Calculated properties

compound; case; theory; remark; d_max(Cl-Si) within the adsorbate [Å]; Si-H bond length of the adsorbed species [Å]
SiHCl3 on the Si-terminated PtSi(011) surface (axes b < a < c) with a precoverage of 15.8 Si per nm²; 1.58 nm² cell; rev-vdW-DF2; the search may have missed a lower arrangement of the layer; 2.05; 1.48